[PBE+D3(BJ)] Re2Se3Te in P3m1: net magnetic moment μ = 0.06 μB per atom
[vdW-DF] FeMn2Ni3 in P4mm: net magnetic moment μ = 0.92 μB per atom
[PBE+D3(BJ)] vanadium diselenide in P-3m1 (remark: doubtful): net magnetic moment μ = 0.16 μB per atom
[rSCAN] BiRuO3 in R3m: net magnetic moment μ = 0.20 μB per atom
[PBEsol] cobalt monogermanide in Pm-3m: net magnetic moment μ = 0.37 μB per atom
[LDA] Co4Al3Fe in P4/mmm, +2% biaxial strain in the (100) plane: net magnetic moment μ = 0.66 μB per atom
[PBEsol] ε-Fe3Ge: net magnetic moment μ = 1.60 μB per atom [expt.: saturation moment per atom 1.65 μB (ε (hexagonal))]
[r²SCAN] SrV2F8 in C2/m: net magnetic moment μ = 0.36 μB per atom
[PBE] CoSb2Se4, isolated sheet: net magnetic moment μ = 0.14 μB per atom
[r²SCAN] La2MnPtO6 in P2_1/c: net magnetic moment μ = 0.00 μB per atom
[PBEsol] V2Sn3S8Se2 in P3m1, (0001) plane strained biaxially by +3%: net magnetic moment μ = 0.15 μB per atom
[PBEsol] Mg2CeLa in Fm-3m, (001) plane strained biaxially by -0.5%: net magnetic moment μ = 0.22 μB per atom
[PBE] PtCoNi2 in R3m: net magnetic moment μ = 0.82 μB per atom
[r²SCAN] MoReSe4 in P-6m2 (remark: doubtful): net magnetic moment μ = 0.17 μB per atom
[PBE+D3(BJ)] ruthenium disulphide in P-3m1: net magnetic moment μ = 0.15 μB per atom
[RPBE] LuNi5 in P6/mmm, sheared by +3.38% between the [0001] and [11-20] axes: net magnetic moment μ = 0.28 μB per atom
[r²SCAN] CrMoN2 in P-3m1 (remark: doubtful): net magnetic moment μ = 0.41 μB per atom
[PBE] Ti2MnRu in P4/mmm: net magnetic moment μ = 0.11 μB per atom
[WC] MnSnN2 in P3m1: net magnetic moment μ = 0.57 μB per atom
[PBE] Mo6Co4Ni2C in Fd-3m: net magnetic moment μ = 0.00 μB per atom
[HSE06] Li4Nb3Mn3Te2O16 in Cm (remark: not the ground state): net magnetic moment μ = 0.50 μB per atom
[LDA (VWN)] LaMnCu in Imma (remark: not the ground state): net magnetic moment μ = 0.85 μB per atom
[PBEsol] Fe2PtNi in Pmmm, constrained to the Fe2PtPd lattice: net magnetic moment μ = 1.68 μB per atom
[PBE] antiperovskite Co3InN, ε_[111] = +1%, uniaxial: net magnetic moment μ = 0.58 μB per atom